Computed values

An O atom (bonded to 2 In and 1 Zn; to 2 In and 2 Zn without the defect; 3.67 Å from the defect) at an O vacancy (charge 0; the missing O was bonded to 2 In and 1 Zn; nearest metals In at 1.8 Å, Zn at 2.1 Å, In at 2.5 Å, Ga at 3.1 Å and Ga at 3.6 Å) in low-density a-InGaZnO$_4$ (ρ = 5.24 g/cm³) was studied in LAK on r²SCAN geometries (remark: such values missed their lab check; a learned potential made the glass), where its ¹⁷O QCC (C_Q) equals 3.73 MHz.
Within r²SCAN + T-matrix and Boltzmann transport, N incorporated on the O sublattice ($\mathrm{N_{O}}$) in tetragonal GeO$_2$ ([defect] = 1×10²⁰ cm⁻³, q = -1, ignoring scattering from mobile carriers) (remark: this method missed its lab check on dopants that give free carriers; the defect's scattering is probably a little low) is found to have a mean phonon-defect scattering rate at 1.5 THz (force-constant perturbation only) of 0.028 ns⁻¹, a mean phonon-defect scattering rate at 2 THz (force-constant perturbation only) of 0.089 ns⁻¹, a mean phonon-defect scattering rate at 3 THz (force-constant perturbation only) of 0.64 ns⁻¹, a mean phonon-defect scattering rate at 4 THz (force-constant perturbation only) of 3.8 ns⁻¹, a mean phonon-defect scattering rate at 6 THz (force-constant perturbation only) of 24 ns⁻¹ and a mean phonon-defect scattering rate at 8 THz (force-constant perturbation only) of 24 ns⁻¹.
Within ωB97X-D3(BJ), the reactant complex of the gas-phase ligand exchange ScCl3 + SiH2I2 → ScCl2I + SiH2ClI (singlet) is found to have a d(Si–Cl) for the bond formed by the reaction of 3.39 angstrom and a silicon-chlorine bond order from Mayer analysis for the bond that the reaction forms of 0.06.
Within CCSD(T)//ωB97X-D3(BJ), the gas-phase ligand-exchange reaction SnCl$_4$ + SiH$_3$N(CH$_3$)$_2$ → Sn(N(CH$_3$)$_2$)Cl$_3$ + SiH$_3$Cl (remark: not checked against measurements) is found to have a ΔH of reaction at 298 K of 15.1 kJ mol⁻¹.
Within optB88-vdW//r²SCAN+rVV10, the reaction [C2H5O]* + Mo(NtBu)2(NMe2)2 → NMe2* + [C2H5O]Mo(NtBu)2(NMe2) (Mo(NtBu)2(NMe2)2 = bis(tert-butylimido)bis(dimethylamido)molybdenum) at a full inhibitor layer of ethanol (bound by EtOH → C2H5O* + ½ H2; 5.9 per nm²), less one molecule per cell, on clean Mo(110) (simulation cell cross-section 1.54 nm²) (remark: not checked against measurements; the reference layer relaxed to a lower form) is found to have a ΔE$_r$ for forming the adsorbed products from the non-interacting reactants of -0.04 eV and a ΔE$_r$ for non-interacting reactants going to non-interacting products of 0.99 eV.
the reaction Rh(C2H4)2(acac)(g) + 3 (CH3)2NNH2(g) → Rh(s) + 3 CH3NCH2(g) + 2 C2H4(g) + 3 HCN(g) + 2 CO(g) + 13/2 H2(g) (acac: acetylacetonate) was studied in RPBE//rev-vdW-DF2 (remark: this method missed its lab check, putting depositions too far uphill), where its reaction energy without zero-point or thermal corrections equals 6.84 eV, its Gibbs free energy change at 200 °C for gaseous reactants and products each at 1 bar equals -3.87 eV, its Gibbs free energy change at 300 °C for gaseous reactants and products each at 1 bar equals -5.69 eV and its Gibbs free energy change at 400 °C for gaseous reactants and products each at 1 bar equals -7.51 eV.
An In atom (neighbours O at 2.17, 2.20, 2.23, 2.27, 2.30 and 2.39 Å; H at 1.97 Å; nearest metal In at 3.28 Å; 1.97 Å from the defect) at an O vacancy holding two H (charge 0; as two H on metals; the missing O was bonded to 3 In; nearest metals In at 1.9 Å, In at 2.1 Å, In at 2.1 Å, In at 3.7 Å and In at 3.7 Å) in amorphous ternary oxide containing indium and gallium in a mole ratio of 3 to 1 was studied in r2SCAN (remark: not checked against measurements; a learned potential made the glass; with the core hole its sign may differ), where its initial-state indium 1s core-electron binding energy minus its mean value in the film without defects equals 0.36 eV and its defect-induced initial-state shift in the In 1s binding energy of the same atom equals 0.53 eV.
Within binary-encounter-Bethe (BEB) theory on Hartree-Fock orbitals with an ωB97M-V threshold, gaseous SiH3I (name: iodosilane) (remark: not checked against measurements) is found to have a 10 eV total electron ionisation (EI) cross-section of 0.125 Å², a 12 eV total electron ionisation (EI) cross-section of 1.01 Å², a 15 eV total electron ionisation (EI) cross-section of 2.64 Å², a 20 eV total electron ionisation (EI) cross-section of 5.20 Å², a 30 eV total electron ionisation (EI) cross-section of 8.20 Å² and a 50 eV total electron ionisation (EI) cross-section of 9.85 Å².
the reaction hfac* + HI* → Hhfac* + I* on Ir(111) (Hhfac: hexafluoroacetylacetone (enol), hfac: hexafluoroacetylacetonate) was studied in harmonic transition-state theory on RPBE//rev-vdW-DF2, where its log10(k$_f$/s⁻¹) at 200 °C, per site at unit coverages equals 12.9, its log10(k$_f$/s⁻¹) at 300 °C, per site at unit coverages equals 12.7, its log10(k$_f$/s⁻¹) at 400 °C, per site at unit coverages equals 12.6 and its log10 of the backward rate constant in site⁻¹ s⁻¹ at 300 °C and unit coverages equals 0.3.
the gas-phase dissociative ionization e⁻ + SiEtCl2 → SiEtCl⁺ + Cl + 2 e⁻ was studied in B2GP-PLYP-D3(BJ)//ωB97X-D3(BJ) (remark: not checked against measurements), where its thermochemical threshold at 0 K equals 11.67 eV.
The reaction O-[C4H12NSi]* + Ru(EtCp)(NC4H4) → O-Ru(NC4H4)* + [C4H12NSi]EtCp (Ru(EtCp)(NC4H4) = (ethylcyclopentadienyl)(pyrrolyl)ruthenium) at a full inhibitor layer of bis(dimethylamino)dimethylsilane (bound by SiMe2(NMe2)2 + H* → SiC4H12N* + C2H7N; 2.1 per nm²) on amorphous SiO$_2$ with 4.1 OH/nm² (in-plane cell area 1.45 nm², pressure of the gas 10 Pa) was studied in transition-state theory on HSE06-D3(BJ)//r²SCAN+rVV10 (remark: not checked against measurements; a higher saddle may lie on the way; from a constrained structure, not a true saddle; one patch of a glass that a learned potential made; the slab has a lower form; with estimated vibrations), where its log10(k/s⁻¹) from the adsorbed state at 250 °C equals -25.7.
the gas-phase reaction SiCl(CH3)3 + SiH(OSiH3)3 → Si(CH3)3(Si(OSiH3)3) + HCl (second reactant: a molecular model of a hydride; surface modeled: silica) was studied in transition-state theory with Eckart tunneling on r²SCAN-D4//ωB97X-D3(BJ) (remark: not checked against measurements), where its log₁₀ of the second-order rate constant (cm³ molecule⁻¹ s⁻¹) in the infinite-pressure limit at 100 °C equals -43.4, its log₁₀ of the second-order rate constant (cm³ molecule⁻¹ s⁻¹) in the infinite-pressure limit at 200 °C equals -37.3, its log₁₀ of the second-order rate constant (cm³ molecule⁻¹ s⁻¹) in the infinite-pressure limit at 300 °C equals -33.3 and its log₁₀ of the second-order rate constant (cm³ molecule⁻¹ s⁻¹) in the infinite-pressure limit at 400 °C equals -30.4.
SiH$_4$(ads) → SiH$_3$(ads) + H(ads) on the Ru(10$\bar{1}$5) surface was studied in harmonic transition-state theory on rev-vdW-DF2 (remark: this method missed its lab check on barriers; it probably has a faster way to split; no saddle, as the path falls straight to the products; a reactant or product has no intact minimum), where its log10 of the backward rate constant in site⁻¹ s⁻¹ at 300 °C and unit coverages equals 10.2.
Within ωB97M-V/C-PCM//B3LYP-D4, Si–C bond cleavage in Si(OH)$_3$-CH(SiH$_3$)$_2$ (SiC or SiCO cluster model) via acid hydrolysis with H$_3$O⁺ in water (3 extra explicit H2O, [etchant] = 1 M, direct, adduct-free alternative to the lowest pathway found) (remark: this method missed its lab check; probably too high, as the hydronium must stay beside the bond) is found to have a Gibbs free energy barrier at 25 °C (largest rise from the reactants or any preceding minimum) of 173.9 kJ mol⁻¹.
the gas-phase dissociation SnCl3(NEt2)⁺ → SnCl2(NEt2)⁺ (as loosely held pieces) + Cl was studied in ωB97M-V//ωB97X-D3(BJ) (remark: not checked against measurements; the ion is at best metastable), where its D(0 K) equals 1.21 eV.
Within PBEsol + Boltzmann transport with a constant mean free path, YTe$_3$ (Cmcm) (at the r2SCAN equilibrium geometry, lattice constants ordered a < c < b) (remark: the same calculation in r2SCAN missed its lab check; without dispersion, so weakly bound layers or chains may lie too far apart; so anisotropic that a polycrystal's value can lie far from the mean; numerically unsure, as it hardly conducts in one direction) is found to have an initial slope dρ_H/dB of the ordinary Hall resistivity for B ∥ a at 295 K (negative if electron-like) of 0.695 ×10⁻¹⁰ m³/C, an ordinary R$_H$ (B ∥ b, B → 0, 295 K) of 0.055 ×10⁻¹⁰ m³/C, an ordinary part of the weak-field Hall coefficient at 295 K for H//c (R$_H$ < 0 if electron-like) of -9.88 ×10⁻¹⁰ m³/C and an ordinary R$_H$ at 295 K (low-field limit, directional average, negative if electron-like) of -3.04 ×10⁻¹⁰ m³/C.
Within r²SCAN+rVV10, an m-Hf$_{0.5}$Zr$_{0.5}$O$_2$ (110) slab in vacuum (P21/c, 8 cation layers) (alternating Hf and Zr planes, 2 O per surface per 38 Å² cell replaced by 2 F each) (remark: not checked against measurements) is found to have an ECN of cation layer 7 from the higher-vacuum-level face of 6.8 and an ECN of cation layer 8 from the higher-vacuum-level face of 5.5.
An O atom (bonded to 2 In, 1 Ga and 1 Zn at 2.00 to 2.28 Å) in amorphous oxide with a metal composition of In:Ga:Zn = 1:1:2 (pristine structure from quench run 6) was studied in LAK on r²SCAN geometries (remark: such values missed their lab check; a learned potential made the glass), where its ¹⁷O QCC (C_Q) equals 2.31 MHz.
Within optB88-vdW//rev-vdW-DF2, HCHO on the Si-terminated (111) surface of C54-phase TiSi$_2$ (remark: the same calculation in rev-vdW-DF2 missed its lab check on binding energies) is found to have a G$_{ads}$ (harmonic), 10 Pa, 200 °C of -0.20 eV, a G$_{ads}$ (harmonic), 10 Pa, 300 °C of 0.07 eV and a G$_{ads}$ (harmonic), 10 Pa, 400 °C of 0.33 eV.
the F–Y pair (neutral atoms, isolated) (state: lowest found, energy reference: free atoms) was studied in scalar-relativistic CCSD(T) (remark: not checked against measurements), where its potential energy of interaction with the atoms 0.45 Å apart equals 981.1 eV, its potential energy of interaction with the atoms 0.5 Å apart equals 733.5 eV, its potential energy of interaction with the atoms 0.6 Å apart equals 423.2 eV, its potential energy of interaction with the atoms 0.7 Å apart equals 242.7 eV, its potential energy of interaction with the atoms 0.8 Å apart equals 139.3 eV and its potential energy of interaction with the atoms 0.9 Å apart equals 81.25 eV.
Cu interstitial at the 30° Shockley partial dislocation in Si (Fd$\bar{3}$m) (Burgers vector 1/6⟨112⟩, line along ⟨110⟩, glide plane (111), core structure: glide set, with its core atoms paired along the line, one defect per 15.4 Å of line) was studied in r2SCAN (remark: this method missed its lab check), where its E$_b$ to the dislocation (q = +1, E$_b$ > 0 attractive) equals 0.42 eV, its E$_b$ to the dislocation (q = 0, E$_b$ > 0 attractive) equals 0.45 eV and its E$_b$ to the dislocation (q = -1, E$_b$ > 0 attractive) equals 0.53 eV.
interstitial O$_2$ in a-InGaZnO with In:Ga:Zn = 5:1:3 (adjacent to a void, where the charge 0 state is a triplet O$_2$ molecule with no metal bound to either O) was studied in HISS (remark: a learned potential made the glass; not checked against measurements, and a related check on crystals missed; one site in one model; includes a lasting rearrangement of the glass), where its effective Hubbard correlation energy U of the defect equals 0.68 eV.
Zr$_3$Al (Pm$\bar{3}$m) (r2SCAN-optimized geometry) was studied in LAK, where its product of bulk resistivity and electron mean free path, ρ₀λ, for constant mean free path equals 14.4 ×10⁻¹⁶ Ω m².
Within transition-state theory on r²SCAN+rVV10, the reaction Hf(NMe2)4 → Hf(NMe2)3* + NMe2* (Hf(NMe2)4 = tetrakis(dimethylamido)hafnium) on pristine amorphous HfO$_2$ (in-plane cell area 1.19 nm², pressure of the gas 10 Pa) (remark: this method missed its lab check on sticking probabilities; one patch of a glass that a learned potential made; other bonds change too) is found to have a log k$_b$ (base 10, backward reaction, s⁻¹) at 250 °C of 2.3 and a log10 of the fraction of impinging molecules that react at 250 °C of 0.0.
Within harmonic transition-state theory on r²SCAN+rVV10//rev-vdW-DF2, *Mo(NH$_3$)F$_5$ → *Mo(NH$_2$)(HF)F$_4$ on β-Mo$_2$N(001) (Mo/N termination) (remark: the same calculation in rev-vdW-DF2 missed its lab check on barriers; may include the slab's own magnetism; a reactant or product has no intact minimum; further bonds break past the saddle) is found to have a 200 °C forward rate constant, log10(k/s⁻¹) of 10.4, a 300 °C forward rate constant, log10(k/s⁻¹) of 10.9 and a 400 °C forward rate constant, log10(k/s⁻¹) of 11.3.
The reaction O-H* + GeH4 → O-GeH3* + H2 on amorphous Al$_2$O$_3$ with 7.2 OH/nm² (in-plane cell area 1.11 nm², pressure of the gas 10 Pa) was studied in transition-state theory on optB88-vdW//r²SCAN+rVV10 (remark: r2SCAN+rVV10 missed its lab check on sticking probabilities; a higher saddle may lie on the way; a lower path may exist; one patch of a glass that a learned potential made; other bonds change too; the slab has a lower form), where its log k$_b$ (base 10, backward reaction, s⁻¹) at 250 °C equals -6.0 and its log10 of the fraction of impinging molecules that react at 250 °C equals -15.8.
An O atom (bonded to 3 In; 2.69 Å from the defect) at an O vacancy (charge 0; the missing O was bonded to 3 In; nearest metals In at 1.4 Å, In at 2.1 Å, In at 2.2 Å, In at 3.2 Å and In at 3.6 Å) in amorphous oxide with a metal composition of In:Ga:Zn = 10:1:1 was studied in HSE06 on r²SCAN geometries (remark: such values missed their lab check; a learned potential made the glass), where its ¹⁷O QCC (C_Q) equals 4.87 MHz.
the reaction WF$_5$(NH$_2$)(g) + e⁻ → WF$_4$(NH$_2$)⁻(g) + F(g) was studied in B2GP-PLYP-D3(BJ)//ωB97X-D3(BJ) (remark: not checked against measurements), where its thermochemical threshold at 0 K equals 2.97 eV.
the gas-phase dissociative ionization e⁻ + Hf(NH2)(NMe2) → Hf(NMe2) + NH2⁺ + 2 e⁻ was studied in r²SCAN-D4//ωB97X-D3(BJ) (remark: not checked against measurements), where its thermochemical threshold at 0 K equals 15.26 eV.
the gas-phase reaction SiMe3(OMe) + HF → SiMe2F(OMe) + CH4 was studied in CCSD(T)//PBE0-D3(BJ), where its enthalpy change of the reaction at 298 K equals -160.8 kJ mol⁻¹.
Within HSE06 on r²SCAN+rVV10 geometries, non-polar orthorhombic (Pbcn) HfO2 with Al on 12.5% of the cation sites and compensating vacancies on 3.12% of the O sites, with the dopants filling adjacent cation planes in turn, normal to the polar phase's b axis (fully relaxed Hf$_{28}$Al$_4$O$_{62}$ supercell) (remark: not checked against measurements) is found to have an energy above the polar orthorhombic phase (Pca2_1) of 9.2 meV per formula unit.
Within r²SCAN with HSE06 band edges, Cr on Zr's site in Pb2ZrTiO6 (R3m) (remark: less sure for a partly filled d or f shell; a charge may not be stable; the host's gap is unsure; this method missed its lab check) is found to have a (+/2+) level relative to the valence band maximum of 1.18 eV, a (+/2+) level's depth below the conduction band minimum of 2.70 eV, a (0/+) level relative to the valence band maximum of 1.24 eV, a (0/+) level's depth below the conduction band minimum of 2.64 eV, a (-/0) level relative to the valence band maximum of 1.36 eV and a (-/0) level's depth below the conduction band minimum of 2.52 eV.